At the transition-state theory on optB88-vdW//r2SCAN+rVV10 (no better than guessing on published processes) level, the initial uptake of dichlorobis(cyclopentadienyl)hafnium with no inhibitor on bare Co(0001) vs. a-SiO2 (4.1 OH/nm²) (precursor pressure of 10 Pa) (remark: r2SCAN+rVV10 missed its lab check on sticking probabilities; first steps on ideal surfaces, not a film's selectivity; one patch of a glass that a learned potential made; the reference surface relaxed to a lower form; the slab has a lower form; this approach missed its lab check on selectivity; uptake on Co(0001) may be too high; uptake on SiO2 may be too low) shows a log10 of the relative uptake rate on Co(0001) versus SiO2 at 250 °C of 2.2 and a log10 of the relative uptake rate on Co(0001) versus SiO2 at 350 °C of 2.8.